DFT results

Formula, Symmetry, Functional, Result
KAg2F3, Cmc21, r2SCAN, "electron density-of-states effective mass 0.57 mₑ; effective density of states in the conduction band at 300 K 1.1e+19 cm^-3; energy separation to the next conduction band 3.37 eV; effective hole mass 4.2 mₑ; m*_DOS,h 4.4 mₑ; N_V (300 K) 2.3e+20 cm^-3"
YIr3, R-3m, r2SCAN, σ_abs/V for a small spherical nanoparticle in water at λ = 400–700 nm 11 μm²/μm³; σ_abs/V for a small spherical nanoparticle in water at λ = 700–1350 nm 3.1 μm²/μm³